Compound, Symmetry, Case, Theory, Remark, Result
InSbO3, #148, -, MS0, -, hole mass (harmonic mean over directions) 1.994 m_e
SnGe2As4, #111, "Pb_{Sn} defect, on 1 of 4 sublattice sites", r2SCAN, -, theoretical gap between filled and empty levels 0.079 eV
orthorhombic YAlO3, -, "Ge_{Al} defect, on 1 of 8 sublattice sites", HSE06, -, theoretical widest gap near the Fermi level 4.293 eV; theoretical gap between filled and empty levels 1.430 eV; net spin moment of the cell 1 μB; largest spin moment on one atom 0.391 μB
YRh2Zn4, #136, -, PBEsol, -, density of states within about 0.4 eV of the Fermi level 0.436 states/eV per atom
Sc6PtTe2, #189, -, PBEsol, without LO-TO splitting, top optical phonon 258 cm⁻¹
VRh6Ga, #123, "Ir_{Rh} defect (next to 8 Rh and 4 V), on 1 of 24 sublattice sites", r²SCAN-L, doubtful: it includes the strain energy of another functional's geometry, substitution energy -0.2 eV
Mn2Ge, #194, "Fe_{Ge} defect, on 1 of 12 sublattice sites", r²SCAN+rVV10, -, substitution energy 1.0 eV
K2Mg2CuAgSe4, #2, -, PET-OMat-S (machine-learned potential), -, volume 28 Å³ per atom
Ag7In3, #12, "(1 0 0) facet, t_film = 14.6 Å", PBEsol, -, work function 4.2 eV
HfZrS4, #15, "neutral V_{Zr} defect, 36 atoms per supercell", HSE06+D3(BJ), "doubtful: the moment doesn't fit the electron count, so bands are partly filled on this k-mesh", theoretical widest gap near the Fermi level 1.141 eV; theoretical gap between filled and empty levels 0.000 eV; net spin moment of the cell 0.750 μB; largest spin moment on one atom 0.285 μB
GdCuO2, R-3m, "(11-20) surface, 3.6 Å film", r2SCAN, -, electron affinity 2.0 eV
LaPdAl11, #2, "neutral O_{i} defect, 26 atoms per supercell", r2SCAN, -, density of states within about 0.4 eV of the Fermi level 0.359 states/eV per atom
CrRu3, #187, "(11-20) facet, t_film = 8.0 Å", vdW-DF-cx, doubtful: it includes the strain energy of another functional's geometry, surface energy 3.5 J/m²
AuBiO2, #11, "(0 1 0) facet, t_film = 10.9 Å", PBEsol, -, surface energy 0.5 J/m²
SrCu2O3, #59, "Br_{O} defect (6-fold site), on 1 of 24 sublattice sites", HSE06, doubtful: it includes the strain energy of another functional's geometry, substitution energy 3.0 eV
Cu3NiTe4, #215, "Bi_{Te} defect, on 1 of 16 sublattice sites", r²SCAN+SOC, -, density of states within about 0.4 eV of the Fermi level 0.710 states/eV per atom
K2Ag2GeSe4, #70, -, SG4, doubtful: it includes the strain energy of another functional's geometry, energy of formation -0.6 eV per atom
MoCr4Ir, #216, -, SCAN, -, density of states within about 0.4 eV of the Fermi level 0.919 states/eV per atom
Sc5Ni4Zn, #123, -, r2SCAN, -, volume 16 Å³ per atom
Al3GaGe2O10, Pnn2, -, r2SCAN, -, mean electron mass 0.39 electron masses
A15 Ta3Au, Pm-3n, -, HISS, -, density of states within about 0.4 eV of the Fermi level 0.808 states/eV per atom
Sr2PAt, #166, -, r2SCAN, -, elastic constant C44 17.68 GPa; Poisson's ratio (Hill average) 0.240; longitudinal speed of sound in a polycrystal 3.419 km/s; transverse speed of sound in a polycrystal 2.000 km/s; elastic Debye temperature 199.8 K
TaV5Cr2, I4/mmm, -, AM05, -, density of states within about 0.4 eV of the Fermi level 1.297 states/eV per atom
La2Ti2SiO9, #12, "Mn_{Ti} defect (site 1 of 2), on 1 of 4 sublattice sites", r²SCAN+rVV10, -, net spin moment of the cell 3 μB; largest spin moment on one atom 2.589 μB